With PBE+D3(BJ), we obtain for a neutral Se vacancy (site 3 of 4) in NbW3S4Se4 [P3m1] (36-atom cell) an average nearest-neighbor outward relaxation at the defect site of -0.046 Å and a largest displacement of a host atom of 0.050 Å.
With DFT (PBEsol), we obtain for a neutral Cu vacancy (VCu) in orthorhombic Ag3 Cu1 Ni2 Sn2 [Amm2] (32-atom cell) an average nearest-neighbor outward relaxation at the defect site of 0.024 Å and a largest displacement of a host atom of 0.232 Å.
Calculations on a neutral Se-on-S antisite (SeS) (site 5 of 5) in trigonal Mo4 S5 Se1 Te2 [P3m1] (36-atom cell) with PBE+D3(BJ) yield an average nearest-neighbor outward relaxation at the defect site of 0.040 Å and a largest displacement of a host atom of 0.045 Å.
With DFT (PBE), we obtain for a neutral Ti vacancy (VTi) in titania-II [Pbcn] (24-atom cell) an average nearest-neighbor outward relaxation at the defect site of 0.170 Å and a largest displacement of a host atom of 0.314 Å.
Calculations on a neutral In-on-Ga antisite (InGa) (site 2 of 4) in monoclinic As5 Ga4 In1 [Cm] (30-atom cell) with DFT (PBE) yield an average nearest-neighbor outward relaxation at the defect site of 0.121 Å and a largest displacement of a host atom of 0.129 Å.
Calculations on a neutral Te vacancy (VTe) in cubic palladium ditelluride (PdTe2) [Pa-3] (24-atom cell) with DFT (PBEsol) yield an average nearest-neighbor outward relaxation at the defect site of -0.001 Å and a largest displacement of a host atom of 0.225 Å.
With DFT (PBE), we obtain for a neutral Sb-on-P antisite (SbP) in rhombohedral Ga2 P1 Sb1 [R3m] (28-atom cell) an average nearest-neighbor outward relaxation at the defect site of 0.208 Å and a largest displacement of a host atom of 0.238 Å.
With PBE+D3(BJ), we obtain for a neutral Se vacancy (VSe) (site 2 of 2) in trigonal Ga1 In3 S2 Se2 [P3m1] (under +1.5% of biaxial strain in the (0001) plane, 32-atom cell) an average nearest-neighbor outward relaxation at the defect site of -0.263 Å and a largest displacement of a host atom of 0.271 Å.